1. BaSr$_2$AsN in No. 123: r2SCAN+rVV10 Ba 5d contribution to N(E$_F$) in states per eV per Ba atom 0.003, Sr 4d contribution to N(E$_F$) in states per eV per Sr atom 0.005, As 4s contribution to N(E$_F$) in states per eV per As atom 0.001, As 4p contribution to N(E$_F$) in states per eV per As atom 0.00, N 2p contribution to N(E$_F$) in states per eV per N atom 0.029